Computed values

Crystal & Space group & Case & Method & Remark & Result \\
\hline
KLi6BiO6 & R-3m & electrons & HSE06+SOC & - & Seebeck coefficient (1e+18 cm⁻³ doping, 900 K) -557 μV K⁻¹; Seebeck coefficient (1e+19 cm⁻³ doping, 900 K) -360 μV K⁻¹; Seebeck coefficient (1e+20 cm⁻³ doping, 900 K) -175 μV K⁻¹ \\
CdCN$_3$H$_6$I$_3$ & Cc, monoclinic & n-type carriers & HSE06+SOC & - & Seebeck coefficient (1e+18 cm⁻³ doping, 900 K) -542 μV K⁻¹; Seebeck coefficient (1e+19 cm⁻³ doping, 900 K) -347 μV K⁻¹; Seebeck coefficient (1e+20 cm⁻³ doping, 900 K) -174 μV K⁻¹; Seebeck coefficient (1e+21 cm⁻³ doping, 900 K) -77 μV K⁻¹ \\
ScSi3 & Cmcm & - & r2SCAN & - & superconducting pairing gap 0.22 meV; superconducting gap spread 75 %; London penetration depth λ$_L$ 44 nm; SC coherence length (ξ) 510 nm; phonon-enhanced Sommerfeld coefficient 4.2 mJ/(K² mol of formula units); total DOS at the Fermi level (both spins) 0.30 per eV per atom \\
iridium(III) sulfide & Pbcn, orthorhombic & T = 600 K & r2SCAN & - & a-axis lattice thermal conductivity of a single 100 nm grain 6.0 W/m-K; grain-interior phonon thermal conductivity parallel to b at 100 nm grain size 8.2 W/m-K; κ$_L$ ∥ c (within one 100 nm grain) 8.2 W/m-K \\
GaAlTe$_3$ & Cc, monoclinic & p-type transport & r2SCAN+SOC & The undoped crystal's own electrons and holes change the coefficient by 10 μV/K or more up to 10¹⁸ per cm³ at 900 K, and the second set's often at heavier doping and lower temperature too. Those values hang on the gap, and on giving electrons and holes the same relaxation time. r2SCAN usually makes a gap too narrow. HSE06 gives these bands a gap of 1.23 eV & highest power factor normalised by the relaxation time at 300 K with a Seebeck coefficient of magnitude no less than 100 microvolts per K 4.7 ×10¹⁰ W/(m K² s) \\
ordered Mg$_{0.125}$Zn$_{0.875}$Se & F$\bar{4}$3m, cubic & - & r2SCAN & - & highest LO frequency of the IR-active modes 320 1/cm \\
ScNbO4 & Pnc2 & - & r2SCAN & - & largest component of the Pockels tensor 8.30 pm/V; max. electro-optic FOM (n³r) 90.0 pm/V; maximum electro-optic figure of merit n³r/ε (ε along the field) 4.05 pm/V \\
Sr3MgIrO6 & R-3c & - & r2SCAN & - & vibrational contribution to the free energy at 50 K 55 meV atom⁻¹; vibrational contribution to the free energy at 100 K 53 meV atom⁻¹; vibrational contribution to the free energy at 200 K 42 meV atom⁻¹; vibrational contribution to the free energy at 298 K 23 meV atom⁻¹; vibrational contribution to the free energy at 600 K -75 meV atom⁻¹; vibrational contribution to the free energy at 1000 K -262 meV atom⁻¹ \\
Al17O21N3 & P1 & electrons & r2SCAN+SOC & - & Seebeck coefficient (1e+18 cm⁻³ doping, 900 K) -516 μV K⁻¹; Seebeck coefficient (1e+19 cm⁻³ doping, 900 K) -320 μV K⁻¹; Seebeck coefficient (1e+20 cm⁻³ doping, 900 K) -142 μV K⁻¹ \\
Ba4Zr3O10 & I4/mmm & - & r2SCAN & - & wavenumber of the most intense Raman band 557 1/cm; percent of the area under the Raman spectrum due to the strongest band 24; scattering efficiency of the strongest Raman-active phonon 32 ×10⁻⁹ per cm per sr; Raman scattering efficiency dS/dΩ summed over all modes 130 ×10⁻⁹ per cm per sr; Tr(ε$_∞$)/3 4.32 \\
Ba$_4$NiSbO$_8$ & Cmmm, orthorhombic & - & r2SCAN+U & - & Ni–O nearest-neighbor distance 1.95 Å; Sb–O nearest-neighbor distance 2.00 Å; Ba–O nearest-neighbor distance 2.69 Å \\
SnS2 & Fd-3m & - & r2SCAN & - & mean linear CTE at 300 K 9.2 ppm/°C; average linear CTE (300–1000 K) 9.8 ppm/°C; mean linear CTE at 300 K (full QHA) 9.4 ppm/°C; thermodynamic Gruneisen parameter (300 K) 0.77; thermal pressure coefficient at 300 K 1.2 MPa/K; zero-point volume expansion 0.47 % of volume \\
CsGdZnSe$_3$ & Cmcm, orthorhombic & - & r2SCAN+rVV10 & - & Cs a-axis RMS displacement at 298 K 0.133 Å; rms vibrational amplitude of Cs in the b direction at 298 K 0.129 Å; root mean square atomic displacement (Cs, ∥ c, 298 K) 0.184 Å; Gd a-axis RMS displacement at 298 K 0.088 Å; rms vibrational amplitude of Gd in the b direction at 298 K 0.123 Å; root mean square atomic displacement (Gd, ∥ c, 298 K) 0.091 Å \\
SrAuIn$_2$Ge & I4mm, tetragonal & - & PBEsol+SOC & - & median phonon energy weighted by contribution to the resistivity at 77 K 7.7 meV \\
silicon monoselenide & Cmc2$_1$, orthorhombic & - & r2SCAN+rVV10 & - & one-dimensional r.m.s. amplitude of vibration of silicon atoms at 0 K 0.051 Å; one-dimensional r.m.s. amplitude of vibration of selenium atoms at 0 K 0.049 Å \\
strontium zinc oxide & Pnma, orthorhombic & - & r2SCAN & - & elastic compliance constant s$_{11}$ at T = 0 K 6.89 1/TPa; elastic compliance constant s$_{22}$ at T = 0 K 5.23 1/TPa; elastic compliance constant s$_{33}$ at T = 0 K 5.96 1/TPa; elastic compliance constant s$_{12}$ at T = 0 K -1.20 1/TPa; elastic compliance constant s$_{13}$ at T = 0 K -1.54 1/TPa; elastic compliance constant s$_{23}$ at T = 0 K -1.35 1/TPa \\